underdense amorphous InGaZnO₄ of density 4.75 g/cm³, O atom (bonded to 2 In and 1 Ga; 3.44 Å from the defect) at interstitial H (charge -1; as a hydroxyl; nearest metals Zn at 2.5 Å, In at 2.8 Å, Ga at 2.9 Å, In at 2.9 Å and Ga at 3.5 Å); r2SCAN (remark: not checked against measurements; a learned potential made the glass; it may ionize in a larger cell; metals trap two of the electrons, and in HSE06 such forms are almost never as stable as charge +1; includes a lasting rearrangement of the glass; without the cell's charged background, about 0.2 eV higher per unit of positive charge; with the core hole its sign may differ); initial-state ΔBE(O 1s) vs. the O mean in the defect-free film: -0.59 eV; initial-state oxygen 1s core-electron binding energy minus that of the same atom without the defect: -0.51 eV